Crystal  Case  Method  Remark  Result
the reaction SiCl2I* → SiCl2* + I* on Ru/Si-terminated CsCl-type RuSi(110)  -  harmonic transition-state theory on rev-vdW-DF2  this method missed its lab check on barriers; the saddle has no imaginary mode on a rigid slab  200 °C forward rate constant, log10(k/s⁻¹) 10.6; 300 °C forward rate constant, log10(k/s⁻¹) 11.0; 400 °C forward rate constant, log10(k/s⁻¹) 11.3; log10 of the site-normalized backward rate constant in s⁻¹ at unit coverages, 300 °C 9.0
bare Ru(0001)  reaction C5H7O2* + NH3 → Hacac + NH2* at a full inhibitor layer of acetylacetone (enol) (bound by Hacac → C5H7O2* + ½ H2; 2.5 per nm²), 1.57 nm² cell, gas at 10 Pa  transition-state theory on rev-vdW-DF2//r2SCAN+rVV10  r2SCAN+rVV10 missed its lab check on layers' densities and losses; a higher saddle may lie on the way; the loss may only thin the layer  lg(r_net / s⁻¹) per site, competing pathways excluded, T = 150 °C -6.9; lg(r_net / s⁻¹) per site, competing pathways excluded, T = 250 °C -5.4; lg(r_net / s⁻¹) per site, competing pathways excluded, T = 350 °C -4.4; lg(r_net / s⁻¹) per site, competing pathways excluded, T = 450 °C -3.6
amorphous InGaZnO4 with a low mass density of 5.53 g cm⁻³  O atom (bonded to 2 Ga and 3 Zn at 1.86 to 2.35 Å), defect-free, quenched sample 3  HSE06 on r2SCAN geometries  such values missed their lab check; a learned potential made the glass  C_Q (e²qQ/h) of ¹⁷O 1.11 MHz
gas-phase dissociative electron attachment e⁻ + SnMe4 → SnMe3⁻ + CH3  -  B2GP-PLYP-D3(BJ)//ωB97X-D3(BJ)  not checked against measurements  thermochemical threshold Eth(0 K) 1.37 eV